First-principles data

r²SCAN gives a Si dangling bond (backed by three C) near the interface of SiO2 on the polar faces of 4H-SiC (0.8 Å into the 4H-SiC from interface 1, the Si face, (0001), of 4H-SiC against SiO2, total charge -1, reaction: Si-H → bare Si + H in a nearby bond) (remark: one path at one site in one model; the same calculation in HSE06 missed its lab check) an energy of the final state relative to the neutral passivated site alone and an electron at the conduction edge of 4H-SiC of 3.72 eV.